Calculations on the asymmetric Σ3 [1-10] tilt grain boundary with (33-1)/(1 1 13) boundary planes in fcc Ir with DFT-r2SCAN yield a minimum Ir-Ir internuclear distance of 2.57 angstrom.